Simulation summary

a-SiO₂/largely crystalline HfO₂ stack with a dipole layer of 50% Ag/50% Sn oxide by r²SCAN with HSE06's opening (remark: a learned potential made the glass) → calculated VBM-to-CBM gap of the slab 2.722 eV
a-SiO₂/largely crystalline HfO₂ stack with a dipole layer of 75% Mo/25% Te oxide by r²SCAN with HSE06's opening (remark: a learned potential made the glass) → calculated VBM-to-CBM gap of the slab 3.068 eV
amorphous SiO2/largely crystalline HfO2 with an oxide layer of 50% Sn and 50% W, at 10.9×10¹⁴ cations/cm² by r²SCAN with HSE06's opening (remark: a learned potential made the glass; this method failed its lab check) → calculated VBM-to-CBM gap of the slab 3.518 eV
a-SiO₂/largely crystalline HfO₂ stack with a dipole layer of 75% Sr/25% Zr oxide by r²SCAN with HSE06's opening (remark: a learned potential made the glass) → calculated VBM-to-CBM gap of the slab 4.843 eV
amorphous SiO₂/largely crystalline HfO₂ with a layer of Te oxide at 10.9×10¹⁴ cations/cm² by r²SCAN with HSE06's opening (remark: a learned potential made the glass; this method failed its lab check) → calculated VBM-to-CBM gap of the slab 3.629 eV
amorphous SiO2/largely crystalline HfO2 with an oxide layer of 50% La and 50% Mo by r²SCAN with HSE06's opening (remark: a learned potential made the glass) → calculated VBM-to-CBM gap of the slab 3.537 eV
amorphous SiO2/largely crystalline HfO2 with an oxide layer of 50% Ga and 50% Nb by r²SCAN with HSE06's opening (remark: a learned potential made the glass) → calculated VBM-to-CBM gap of the slab 4.368 eV
a-SiO₂/largely crystalline HfO₂ stack with a dipole layer of 75% Ta/25% Li oxide by r²SCAN with HSE06's opening (remark: a learned potential made the glass) → calculated VBM-to-CBM gap of the slab 4.621 eV
amorphous SiO₂/largely crystalline HfO₂ with a mixed oxide layer of 50% Ag and 50% Lu at 10.9×10¹⁴ cations/cm² by r²SCAN with HSE06's opening (remark: a learned potential made the glass; this method failed its lab check) → calculated VBM-to-CBM gap of the slab 3.331 eV
a-SiO₂/largely crystalline HfO₂ stack with a dipole layer of 50% Ga/50% Y oxide by r²SCAN with HSE06's opening (remark: a learned potential made the glass) → calculated VBM-to-CBM gap of the slab 5.002 eV
a-SiO₂/largely crystalline HfO₂ stack with a dipole layer of 75% Sc/25% Sm oxide by r²SCAN with HSE06's opening (remark: a learned potential made the glass; 4f levels left out) → calculated VBM-to-CBM gap of the slab 5.097 eV
a-SiO₂/largely crystalline HfO₂ stack with a dipole layer of 50% Hg/50% Mo oxide by r²SCAN with HSE06's opening (remark: a learned potential made the glass) → calculated VBM-to-CBM gap of the slab 2.700 eV
a-SiO₂/largely crystalline HfO₂ stack with a dipole layer of 75% Sc/25% P oxide by r²SCAN with HSE06's opening (remark: a learned potential made the glass) → calculated VBM-to-CBM gap of the slab 5.000 eV
a-SiO₂/largely crystalline HfO₂ stack with a dipole layer of 75% Yb/25% Sr oxide by r²SCAN with HSE06's opening (remark: a learned potential made the glass; 4f levels left out) → calculated VBM-to-CBM gap of the slab 4.885 eV
amorphous SiO₂/largely crystalline HfO₂ with a mixed oxide layer of 50% Eu and 50% Lu at 10.9×10¹⁴ cations/cm² by r²SCAN with HSE06's opening (remark: a learned potential made the glass; this method failed its lab check; 4f levels left out) → calculated VBM-to-CBM gap of the slab 4.857 eV
amorphous SiO2/largely crystalline HfO2 with an oxide layer of 75% Tl and 25% Lu by r²SCAN with HSE06's opening (remark: a learned potential made the glass) → calculated VBM-to-CBM gap of the slab 3.907 eV
a-SiO₂/largely crystalline HfO₂ stack with a dipole layer of 75% Ge/25% Nb oxide by r²SCAN with HSE06's opening (remark: a learned potential made the glass) → calculated VBM-to-CBM gap of the slab 4.479 eV
a-SiO₂/largely crystalline HfO₂ stack with a dipole layer of 75% Lu/25% W oxide by r²SCAN with HSE06's opening (remark: a learned potential made the glass) → calculated VBM-to-CBM gap of the slab 4.200 eV
a-SiO₂/largely crystalline HfO₂ stack with a dipole layer of 50% Mo/50% Tm oxide by r²SCAN with HSE06's opening (remark: a learned potential made the glass; 4f levels left out) → calculated VBM-to-CBM gap of the slab 3.313 eV
amorphous SiO₂/largely crystalline HfO₂ with a layer of Pr oxide at 10.9×10¹⁴ cations/cm² by r²SCAN with HSE06's opening (remark: a learned potential made the glass; this method failed its lab check; 4f levels left out) → calculated VBM-to-CBM gap of the slab 4.835 eV
a-SiO₂/largely crystalline HfO₂ stack with a dipole layer of 75% La/25% Dy oxide by r²SCAN with HSE06's opening (remark: a learned potential made the glass; 4f levels left out) → calculated VBM-to-CBM gap of the slab 5.053 eV
a-SiO₂/largely crystalline HfO₂ stack with a dipole layer of 75% Nb/25% Sc oxide by r²SCAN with HSE06's opening (remark: a learned potential made the glass) → calculated VBM-to-CBM gap of the slab 4.148 eV
a-SiO₂/largely crystalline HfO₂ stack with a dipole layer of 50% Al/50% Na oxide by r²SCAN with HSE06's opening (remark: a learned potential made the glass) → calculated VBM-to-CBM gap of the slab 4.794 eV
amorphous SiO2/largely crystalline HfO2 with an oxide layer of 50% Nb and 50% Ti by r²SCAN with HSE06's opening (remark: a learned potential made the glass) → calculated VBM-to-CBM gap of the slab 4.186 eV